Si(100)-(2×1), with one H on each dimer atom, etch step (*Si)2SiCl2 → the surface without it + SiCl2(g) (SiCl2 leaving; once the site has reacted with 1 HCl), 1.18 nm² cell | transition-state theory on RPBE//r2SCAN+rVV10 (remark: r2SCAN+rVV10 missed its lab check on barriers; a spin crossing wasn't calculated; its electronic state is in doubt; the products lie above the transition state; the saddle may be that of another motion) | log10 of the rate constant of crossing the barrier in s⁻¹ (25 °C): -22.0 | log10 of the rate constant of crossing the barrier in s⁻¹ (250 °C): -6.2 | log10 of the rate constant of crossing the barrier in s⁻¹ (600 °C): 2.2
Ruddlesden-Popper phase Sr3Ti2O7, (001) film at +3% biaxial strain, space group Cmc21, the ideal Ruddlesden-Popper cell's axes a ≤ b | LDA (remark: not checked against measurements) | lattice constant a: 3.965 Å | lattice constant b: 3.965 Å | lattice constant c: 19.591 Å | volume per formula unit: 154.01 Å³ | mean bond angle at the anions that join octahedra: 171.6 degrees
Rh [Fm-3m, no. 225], Al randomly substituted for Rh, concentration of 5.8 per 100 host sites | r2SCAN on PBEsol geometries | rough share of the projected density of states at the Fermi level (on Rh): 100 % | rough share of the projected density of states at the Fermi level (on Al): 0.0 %
zinc-blende AlAs [F-43m], interstitial Fe, neutral, 2 unpaired electrons, 1e20 defects/cm³, 300 K, relaxation-time approximation | PBEsol (partly with r2SCAN force constants) + T-matrix and Boltzmann transport (remark: the same calculation in r2SCAN missed its lab check; leaves out scattering by the defect's spin or reorientation) | phonon frequency (below which 50% of the heat is carried): 1.6 THz | phonon mean free path (below which 50% of the heat is carried): 310 nm
aqueous conversion of [Zr(NH2O)(OH)(H2O)5]²⁺ (distorted dodecahedral, singlet, ligand bound by 1 O on N and 1 amine N) to [Zr(NH2OH)(OH)2(H2O)4]²⁺ (pentagonal bipyramidal, singlet, ligand bound by 1 O on N, protonated at amine N), balanced by liquid water; ligand, in any protonation state: hydroxylamine | ωB97M-V/SMD//B3LYP-D4 with no outer waters (remark: not checked against measurements) | standard Gibbs energy change at 25 °C: 4.4 kJ/mol
reaction Ir(acac)(CO)2* + O* → Ir(acac)(CO)* + CO2* on Ir(111) precovered with 5.0 O per nm², 1.61 nm² cell, acac: acetylacetonate | harmonic transition-state theory on optB88-vdW//rev-vdW-DF2 (remark: the same calculation in rev-vdW-DF2 missed its lab check on clean surfaces' barriers; the barrier may be too high, as the path starts above the reactants' lowest state; the barrier may be too low, as DFT didn't follow the whole path; DFT didn't follow the whole path; may be too fast, as any rise to the separated fragments isn't counted) | log10 of the forward rate constant in s⁻¹ (200 °C, per site at unit coverages): -7.1 | log10 of the forward rate constant in s⁻¹ (300 °C, per site at unit coverages): -3.9 | log10 of the forward rate constant in s⁻¹ (400 °C, per site at unit coverages): -1.6
low-density non-crystalline InGaZnO4 (mass density 5.24 g/cm³), O atom (bonded to 2 In, 1 Ga and 1 Zn at 1.85 to 2.37 Å), melt-quench model no. 7, without defects | HSE06 on r2SCAN geometries (remark: such values missed their lab check; a learned potential made the glass) | quadrupole coupling C_Q of ¹⁷O: 3.06 MHz
amorphous Si3N4 with 4.3 NH2 and 4.3 NH per nm², MoCl5 adsorbed on a full inhibitor layer of benzotriazole (bound by benzotriazole + NH2* → C6H4N3* + NH3; 3.4 per nm²), 1.16 nm² cell | HSE06-D3(BJ)//r2SCAN+rVV10 (remark: not checked against measurements; one patch of a glass that a learned potential made; the slab has a lower form) | molecular adsorption energy (negative if bound): -0.83 eV
single iridium adatom on suspended monolayer PtSe2 (1T polytype) without defects, adsorbed state, relaxed | r2SCAN+rVV10 | Bader charge of Ir: 0.18 e | Hirshfeld moment of Ir: 0.50 μB | net spin moment: 1 μB | shortest Ir-Se distance: 2.36 Å | shortest Ir-Pt distance: 2.62 Å
pair of neutral F and Re atoms in vacuum, lowest-energy electronic solution found, interaction potential in units of the bare nucleus–nucleus Coulomb energy | scalar-relativistic r2SCAN (remark: not checked against measurements) | screening function (0.2 Å apart): 0.216 | screening function (0.25 Å apart): 0.166 | screening function (0.3 Å apart): 0.129 | screening function (0.35 Å apart): 0.0996 | screening function (0.4 Å apart): 0.0784 | screening function (0.45 Å apart): 0.0628
HfO2 [Pca2_1, no. 29], Mn_Hf | r²SCAN (remark: this charge state isn't settled) | Bader charge of the Mn atom (defect charge +3): 2.13 e
pair of neutral Be and Cr atoms in vacuum, lowest electronic state found, relative to the separated-atom limit | scalar-relativistic PBE0 (remark: not checked against measurements) | interaction energy (1.3 Å apart): 6.753 eV | interaction energy (1.4 Å apart): 4.818 eV | interaction energy (1.5 Å apart): 3.440 eV | interaction energy (1.6 Å apart): 2.439 eV | interaction energy (1.8 Å apart): 0.697 eV | interaction energy (2 Å apart): -0.239 eV